monoclinic HfS₂Se₂Zr [C2/m] was studied in HSE03, where its m_e* equals 0.59 m_e.
Within DFT (PBEsol), orthorhombic FH₄K₅ [Immm] is found to have a m_e* of 0.64 m_e.
monoclinic RbSe₂Ti [C2/c] was studied in r²SCAN+rVV10 (remark: doubtful), where its m_e* equals 1.83 m_e.
Within rSCAN, monoclinic Ge₂Lu₂O₇ [C2/m] is found to have a m_e* of 0.41 m_e.
Within DFT (PBEsol), Al2Ga3N3As2 [C2] is found to have a m_e* of 0.12 m_e.
A sheet of BiInSb2Se6 [Cm] (2 layers) was studied in r²SCAN+D3(BJ), where its m_e* equals 0.16 m_e.
A two-dimensional (2D) nanosheet of trigonal As₂Se₃ [P-3m1] (1 monolayer) was studied in rVV10, where its m_e* equals 0.09 m_e.
Within DFT (r2SCAN), tetragonal CdS₃Se₂Zn₄ [I-4m2] is found to have a m_e* of 0.16 m_e.
Within r²SCAN+rVV10, monoclinic Cl₄GaOTa [C2] is found to have a m_e* of 1.13 m_e.
trigonal LaO₆SbZr [P312] was studied in r²SCAN+D3(BJ)-ATM, where its m_e* equals 0.59 m_e.
Within MS-PBEl, tetragonal Al₂SSi [I-42d] is found to have a m_e* of 0.35 m_e.
Within hybrid DFT (HSE06), triclinic C₆Ge₂Si₃Sn [P1] is found to have a m_e* of 0.33 m_e.
monoclinic AsBa₂Ca₂P₃Sn₂ [Cm] was studied in DFT (r2SCAN) (remark: doubtful), where its m_e* equals 0.33 m_e.
monoclinic Ga₅InS₅Te [Cm] was studied in rev-vdW-DF2, where its m_e* equals 0.17 m_e.
Within r²SCAN+rVV10, rhombohedral GeSb₂Se₄ [R3m] (remark: doubtful: the gap is so narrow that the bands may be inverted) is found to have a m_e* of 0.64 m_e.
tetragonal AgGaMg₂Se₄ [I-42m] was studied in DFT-LDA, where its m_e* equals 0.12 m_e.
Within HSE12s, monoclinic Al₂As₄B₄PSb [Cm] (remark: doubtful) is found to have a m_e* of 0.33 m_e.
Within hybrid DFT (HSE06), orthorhombic Li₂S₃Si [Cmc2₁] is found to have a m_e* of 0.55 m_e.
Within DFT (r2SCAN), trigonal Cd₂MgO₆Zn₃ [P31m] is found to have a m_e* of 0.19 m_e.
Cu2Al2SeTe3 [Cm] was studied in N12, where its m_e* equals 0.11 m_e.
Fr3KBr4 [Cmmm] was studied in LAK, where its m_e* equals 0.35 m_e.
Within DFT (r2SCAN), orthorhombic AlHNaP [Cmc2₁] (remark: doubtful) is found to have a m_e* of 0.41 m_e.
Within DFT (PBEsol), Sr2GaNbO6 [I4/m] (remark: doubtful) is found to have a m_e* of 1.44 m_e.
Within r²SCAN+rVV10, monoclinic BaO₃Sb [C2/m] (remark: doubtful) is found to have a m_e* of 0.27 m_e.
Within DFT-LDA, monoclinic S₃TeW₂ [C2/m] is found to have a m_e* of 0.55 m_e.
Within DFT-LDA, cubic CsF₆KSi [F-43m] is found to have a m_e* of 0.56 m_e.
Within MN15-L, monoclinic AgCa₂ScTe₄ [P2/m] is found to have a m_e* of 0.45 m_e.
SnGe2Se6 [C2/c] was studied in PBEsol+D3(BJ), where its m_e* equals 0.31 m_e.
orthorhombic BaCaS₄Sr₂ [Cmmm] was studied in WC (remark: doubtful), where its m_e* equals 0.43 m_e.
Within optB88-vdW, GaAlNSb [Cc] is found to have a m_e* of 0.08 m_e.
Within HISS+SOC, Ca2PtO4 [Pbam] is found to have a m_e* of 0.89 m_e.
A two-dimensional (2D) nanosheet of monoclinic Se₄SnZr [P2₁/m] (2L) was studied in r²SCAN+rVV10, where its m_e* equals 0.62 m_e.